First-principles data

Calculations on ReWS4 in Pm with PBE+D3(BJ) yield a minimum distance from Re to its nearest neighbors of 2.376 Å and a longest center-to-vertex distance in the Re coordination polyhedron of 2.408 Å.

With GGA-PBE, we obtain for orthorhombic O₉ReW₂ in No. 65 (+1.5% uniaxial strain along [100]) (remark: doubtful) a minimum distance from Re to its nearest neighbors of 1.894 Å.

Calculations on monoclinic Mo₃ReS₆Se₂ in No. 8 with PBE+D3(BJ) yield a minimum distance from Re to its nearest neighbors of 2.369 Å and a longest center-to-vertex distance in the Re coordination polyhedron of 2.542 Å.

Calculations on monoclinic ReSe₄Sn in No. 10 with rev-vdW-DF2 (remark: doubtful: the run may have ended in a false, metastable or unconverged electronic or spin state) yield a minimum distance from Re to its nearest neighbors of 2.485 Å and a longest center-to-vertex distance in the Re coordination polyhedron of 2.551 Å.

With GGA-PBEsol, we obtain for monoclinic NbReV₂Zr₂ in No. 12 a minimum distance from Re to its nearest neighbors of 2.600 Å and a longest center-to-vertex distance in the Re coordination polyhedron of 2.627 Å.